We ran PBEsol on Ag3 Cl1 I2 (Imm2) (remark: without LO-TO splitting) and found that its highest optical phonon frequency at Γ is 183 cm-1.
We ran rVV10 on C₆H₃F₃ (C2/c) (remark: without LO-TO splitting) and found that its highest optical phonon frequency at Γ is 3156 cm-1.
When Bi1 Hf1 (P2₁3) is calculated with HSE12 (remark: without LO-TO splitting), the highest optical phonon frequency at Γ is 160 cm-1.
We ran PET-OMat-S (machine-learned potential) on Cu5 Ta3 (Cmmm) (remark: doubtful: it relaxed to a cell whose proportions differ from the given one's by over 8%; without LO-TO splitting) and found that its highest optical phonon frequency at Γ is 217 cm-1.